When Mo1 Re1 S2 Te2 in Imm2, no. 44 is calculated with r2SCAN, the lattice constant a is 7.027 angstrom, the lattice parameter b is 7.350 angstrom and the lattice constant c is 10.30 angstrom.
When a neutral nitrogen self-interstitial in beta-Sn$_3$N$_4$ in P6$_3$/m, no. 176 (in the tin-rich limit, using a cell of 28 atoms) is calculated with PBE+D3, the formation energy is -0.22 eV.
We ran HSE06 on a Br1 Cl1 Ti1(100) slab in P4/nmm, no. 129 (thickness t = 4.6 Å) and found that its magnetization M is 0.67 Bohr magnetons per atom.
We ran PET-OMat-S+D3(BJ) (machine-learned potential) on a nanosheet of Sb2 Se3 in Pnma, no. 62 (1-layer) and found that its energy of cleavage is 0.53 J m-2.